DFT results

ClF₃ adsorbed on Si(100)-(2×1) with one NH₂ and one H per dimer, all NH₂ on the same side of the row, coverage 0.85 per nm², intact / HSE06-D3//r²SCAN+rVV10 (remark: not checked against measurements; at best metastable, as a reacted form is lower in r2SCAN+rVV10) / adsorption energy, defined as E(adsorbate/surface) − E(surface) − E(free adsorbate): -0.89 eV
SiH3(NiPr2) adsorbed on amorphous Al2O3 with 7.2 F per nm², coverage 0.90 per nm², intact / RPBE-D3//r²SCAN+rVV10 (remark: not checked against measurements; one small patch, and a learned potential made the glass; the surface is metastable, as it has a lower form; a bond of the surface opens) / adsorption energy, defined as E(adsorbate/surface) − E(surface) − E(free adsorbate): -1.19 eV
Ti(OiPr)4 adsorbed on bare Ir(111), coverage 0.63 per nm², intact / rev-vdW-DF2 (remark: the same calculation in r2SCAN+rVV10 missed its lab check) / adsorption energy, defined as E(adsorbate/surface) − E(surface) − E(free adsorbate): -2.06 eV
CHF3 adsorbed on Ru(0001), with a full layer of H in fcc hollows, coverage 0.99 per nm², intact / vdW-DF2 (remark: not checked against measurements) / adsorption energy, defined as E(adsorbate/surface) − E(surface) − E(free adsorbate): -0.18 eV
HBr adsorption on TiN(111) carrying a complete O overlayer in the positions of the next N plane, coverage 1.08 per nm², intact / vdW-DF2 (remark: not checked against measurements; an idealized termination) / adsorption energy, defined as E(adsorbate/surface) − E(surface) − E(free adsorbate): -0.21 eV
SiMe3(NMe2) adsorbed on β-Si3N4(0001) with 6.0 OH and 6.0 NH per nm², coverage 0.67 per nm², intact / RPA+rSE@PBEsol//r²SCAN+rVV10 (remark: not checked against measurements; the surface is metastable, as it has a lower form) / adsorption energy, defined as E(adsorbate/surface) − E(surface) − E(free adsorbate): -0.85 eV
MoO2Cl2 adsorbed on Mo(110) precovered with 23.2 B per nm², 1.12 nm² cell / rev-vdW-DF2 (remark: this method missed its lab check on clean surfaces) / energy of adsorption (negative = exothermic): -1.83 eV
N,N'-diisopropyl-N'',N''-dimethylguanidine adsorbed on bare Cu(111), coverage 0.67 per nm², intact / r²SCAN+rVV10 (remark: this method missed its lab check) / adsorption energy, defined as E(adsorbate/surface) − E(surface) − E(free adsorbate): -1.44 eV
adsorbed N₂H₄ on the hydroxylated (1̄11) surface of monoclinic HfO₂, with 2.3 terminal and 2.3 bridging OH groups per nm², coverage 0.76 per nm², intact / ωB97M-V//r²SCAN+rVV10 (remark: not checked against measurements) / adsorption energy, defined as E(adsorbate/surface) − E(surface) − E(free adsorbate): -1.75 eV
InMe3 adsorbed on bare Cu2O(111), coverage 0.81 per nm², intact / r²SCAN+rVV10 (remark: not checked against measurements; partly dissociated, with a bond stretched by over 18%; the surface is metastable, as it has a lower form) / adsorption energy, defined as E(adsorbate/surface) − E(surface) − E(free adsorbate): -2.24 eV
hexafluorobutadiene adsorbed on α-cristobalite SiO2(101) with 4.9 single silanols per nm², coverage 0.61 per nm², intact / rev-vdW-DF2//r²SCAN+rVV10 (remark: the same calculation in r2SCAN+rVV10 missed its lab check) / adsorption energy, defined as E(adsorbate/surface) − E(surface) − E(free adsorbate): -0.42 eV
adsorbed C₂H₄ on Co/Si-terminated CoSi(100) / RPBE//rev-vdW-DF2 (remark: the same calculation in rev-vdW-DF2 missed its lab check) / energy of adsorption (negative = exothermic): -0.69 eV / formation energy relative to CH₄(g) and H₂(g): 1.73 eV
C2H6 adsorbed on hydroxylated wurtzite ZnO(10-10), with 3.0 terminal OH, 3.0 bridging OH and 3.0 H2O per nm², coverage 0.75 per nm², intact / ωB97M-V//r²SCAN+rVV10 (remark: not checked against measurements) / adsorption energy, defined as E(adsorbate/surface) − E(surface) − E(free adsorbate): -0.30 eV
cyclo[CH(CH3)CH2CH2CH2CH2] adsorbed on Al/Sc-terminated Al3Sc(111) / RPBE//rev-vdW-DF2 (remark: the same calculation in rev-vdW-DF2 missed its lab check) / energy of adsorption (negative = exothermic): 0.20 eV / formation energy relative to CH₄(g) and H₂(g): 5.05 eV
CH₂ on bare TiO₂ anatase (101), coverage 0.86 per nm², intact / HSE06-D3//r²SCAN+rVV10 (remark: not checked against measurements) / adsorption energy, defined as E(adsorbate/surface) − E(surface) − E(free adsorbate): -3.19 eV
CH₃CH₂CH₂CH₃* on mixed Ru/Si-terminated RuSi(110) (CsCl structure) / r²SCAN+rVV10//rev-vdW-DF2 (remark: the same calculation in rev-vdW-DF2 missed its lab check) / energy of adsorption (negative = exothermic): -0.55 eV / formation energy relative to CH₄(g) and H₂(g): 1.67 eV
MoO₂Cl₂ on the Mo/Si-terminated (110) surface of tetragonal MoSi₂ / optB88-vdW//rev-vdW-DF2 (remark: the same calculation in rev-vdW-DF2 missed its lab check) / energy of adsorption (negative = exothermic): -3.74 eV / E_form using solid Mo and HCl, H₂O and H₂ gases as references: -4.58 eV
dicobalt hexacarbonyl tert-butylacetylene adsorbed on bare Ge(100), with buckled dimers (p(2×2)), coverage 0.78 per nm², intact / ωB97M-V//r²SCAN+rVV10 (remark: the same calculation in r2SCAN+rVV10 missed its lab check; partly dissociated, with a bond stretched by over 18%) / adsorption energy, defined as E(adsorbate/surface) − E(surface) − E(free adsorbate): -1.76 eV
Si₀.₅Ge₀.₅(100)-(2×1) with H-capped dimers (one H per dimer atom) and adsorbed NH, coverage 0.82 per nm², intact / rev-vdW-DF2//r²SCAN+rVV10 (remark: not checked against measurements; one random arrangement of the alloy; at best metastable, as a reacted form is lower in r2SCAN+rVV10; a bond of the surface opens) / adsorption energy, defined as E(adsorbate/surface) − E(surface) − E(free adsorbate): -2.99 eV
Si-terminated C49-TiSi₂(021) slab (cell edges a < c < b) with adsorbed SiH₂Br₂ / rev-vdW-DF2 (remark: this method missed its lab check; some starts fell apart, so it may be short-lived) / energy of adsorption (negative = exothermic): -0.40 eV / formation energy relative to HBr(g), SiH₄(g) and H₂(g): -1.92 eV
adsorbed AlCl₃ on Al/Ir-terminated IrAl(110) / rev-vdW-DF2 (remark: this method missed its lab check) / energy of adsorption (negative = exothermic): -2.08 eV / ΔE_f (vs. Al(s), HCl(g), H₂(g)): -5.08 eV
CH₃CH₂CH₃ adsorbed on Al-terminated γ-TiAl(110) / r²SCAN+rVV10//rev-vdW-DF2 (remark: the same calculation in rev-vdW-DF2 missed its lab check; the slab's lower magnetic state isn't used) / energy of adsorption (negative = exothermic): -0.26 eV / formation energy relative to CH₄(g) and H₂(g): 1.25 eV
Hf(NMe2)4 adsorbed on bare NiSi(010), in the setting Pnma, whose b is the shortest axis, coverage 0.44 per nm², intact / r²SCAN+rVV10 (remark: not checked against measurements; partly dissociated, with a bond stretched by over 18%; the thin slab distorts; the surface is metastable, as it has a lower form) / adsorption energy, defined as E(adsorbate/surface) − E(surface) − E(free adsorbate): -3.73 eV
AlMe2Cl adsorbed on hydroxylated hexagonal La2O3(0001), with 10.0 OH per nm², coverage 0.83 per nm², intact / rev-vdW-DF2//r²SCAN+rVV10 (remark: not checked against measurements; one of several forms of this termination; counts from the monomer, though the vapour can be largely dimers; the surface is metastable, as it has a lower form) / adsorption energy, defined as E(adsorbate/surface) − E(surface) − E(free adsorbate): -2.51 eV
atomic O adsorbed on hydroxylated monoclinic ZrO2(-111), with 2.3 terminal OH, 2.3 bridging OH and 2.3 H2O per nm², coverage 0.75 per nm² / HSE06-D3//r²SCAN+rVV10 (remark: not checked against measurements) / adsorption energy, defined as E(adsorbate/surface) − E(surface) − E(free adsorbate): -2.42 eV / adsorption energy referenced to half a gas-phase O₂ molecule: 0.29 eV
H₂O(ads) on NiSi₂(111) with Si termination / r²SCAN+rVV10//rev-vdW-DF2 (remark: the same calculation in rev-vdW-DF2 missed its lab check) / energy of adsorption (negative = exothermic): -0.35 eV
HF(ads) on RuAl(100) with Al termination / r²SCAN+rVV10//rev-vdW-DF2 (remark: the same calculation in rev-vdW-DF2 missed its lab check; some starts fell apart, so it may be short-lived) / energy of adsorption (negative = exothermic): -0.34 eV